{"compound": "MoNi2", "system": "film, in (001) orientation,, about 8 Å thick ({0001} on the underlying hexagonal axes), with Pd for the outermost Ni", "method": "r2SCAN", "work function [eV]": 5.2}
{"compound": "Y4BiTe3", "space_group": "No. 139", "system": "(1 0 0)-oriented surface, 9.2 Å film", "method": "PBEsol", "work function [eV]": 3.1}
{"compound": "CaSc4NiO8", "space_group": "No. 160", "system": "fluorine at the oxygen position (next to 1 Ni and 3 Sc), 1 in 16", "method": "vdW-DF-cx", "calculated gap between filled and empty levels [eV]": 0.182}
{"compound": "Ga2NP", "space_group": "No. 8", "system": "neutral gallium-site vacancy (site 1 of 4), 32-atom cell", "method": "WC", "calculated gap between filled and empty levels [eV]": 0.000}
{"compound": "Cd2Ge2AsP3", "space_group": "C2", "method": "PBEsol", "hole mass (harmonic mean over directions) [m_e]": 0.103, "median energy of the optical transitions [eV]": 3.266, "energy of mixing from CdGeP2 and CdGeAs2 in the I-42d structure [meV/atom]": 2.859}
{"compound": "dinickel silicide", "space_group": "No. 225", "system": "(1 1 1)-oriented surface, 6.1 Å film", "method": "r2SCAN", "mean distance to the nearest neighbour [Å]": 2.237, "distance between the film's outermost nuclei [Å]": 4.140, "shortest distance between two atoms [Å]": 2.217}
{"compound": "orthorhombic Ca3Mn2O7", "space_group": "No. 36", "system": "rhenium at the manganese position, 1 in 8", "method": "r²SCAN+rVV10", "remark": "not the ground state; doubtful", "substitution energy [eV]": 1.2}
{"compound": "L12 Ni3Sn", "system": "vanadium at the tin position, 1 in 8", "method": "vdW-DF3-opt1", "density of states within about 0.4 eV of the Fermi level [states/eV per atom]": 0.670}
{"compound": "sodium hexachloropalladate", "space_group": "No. 148", "system": "isolated sheet, 1 layer", "method": "HSE06+D3", "mean distance to the nearest neighbour [Å]": 2.420, "height between the outermost atoms [Å]": 2.706, "lattice constant a [Å]": 6.701}
{"compound": "Cs2TcBr4I2", "space_group": "No. 139", "system": "(1 0 0)-oriented surface, 7.8 Å film", "method": "HSE06", "work function [eV]": 5.8}
{"compound": "Cu2HfAs2", "space_group": "P-3m1", "system": "S substituting for As, 1 in 18", "method": "WC", "remark": "doubtful: it includes the strain energy of another functional's geometry", "substitution energy [eV]": -0.2}
{"compound": "Ti2Pd2InSb", "space_group": "Fdd2", "method": "vdW-DF", "calculated widest gap near the Fermi level [eV]": 0.471, "calculated gap between filled and empty levels [eV]": 0.471}
{"compound": "MgTiPdIn", "space_group": "No. 99", "system": "cadmium at the indium position, 1 in 8", "method": "r2SCAN", "density of states within about 0.4 eV of the Fermi level [states/eV per atom]": 0.725}
{"compound": "PdTe2", "space_group": "Pa-3", "system": "Cl substituting for Te, 1 in 16", "method": "LDA", "calculated gap between filled and empty levels [eV]": 0.000}
{"compound": "In4Al3GaN2As6", "space_group": "No. 8", "method": "r2SCAN", "volume [Å³ per atom]": 22}
{"compound": "Rb2HOCl", "space_group": "No. 11", "system": "(1 0 0)-oriented surface, 12.5 Å film", "method": "HSE06", "calculated band gap [eV]": 4.5}
{"compound": "V4W3Cr", "space_group": "P4/mmm", "system": "(110) surface, 8.5 Å film", "method": "r2SCAN", "surface energy [J/m²]": 3.1}
{"compound": "Ge7Si4C3", "space_group": "No. 160", "method": "r²SCAN+SOC", "density of states within about 0.4 eV of the Fermi level [states/eV per atom]": 0.072}
{"compound": "Na2SnBr4", "space_group": "No. 65", "system": "indium at the tin position, 1 in 4", "method": "HSE06", "calculated widest gap near the Fermi level [eV]": 1.153, "calculated gap between filled and empty levels [eV]": 0.815, "net spin moment of the cell [μB]": 1, "largest spin moment on one atom [μB]": 0.404}
{"compound": "Ba4BO7", "space_group": "No. 1", "system": "far pair", "method": "optB86b-vdW", "net spin moment of the cell [μB]": 1.928, "largest spin moment on one atom [μB]": 0.128}
{"compound": "NbW2MoS8", "space_group": "No. 6", "system": "isolated sheet, 2 layers", "method": "LDA", "work function [eV]": 5.9}
{"compound": "Ge3Te4", "system": "film, in (001) orientation,, about 12 Å thick", "method": "PBEsol", "work function [eV]": 4.8}
{"compound": "FeNi3B2", "space_group": "Fmm2", "method": "PBEsol", "volume [Å³ per atom]": 9}
{"compound": "CoPt3", "space_group": "No. 166", "method": "SOGGA", "density of states within about 0.2 eV of the Fermi level [states/eV per atom]": 1.129, "mean Fermi velocity [10⁵ m/s]": 4.103, "spin polarisation near the Fermi level [%]": -23.16, "largest spin moment on one atom [μB]": 1.997, "measured": "CoPt3 (L1_2 ordered, Pm-3m): ordered moment = 1.64 μB (for Co, bulk, chemically ordered, polarized neutron scattering)"}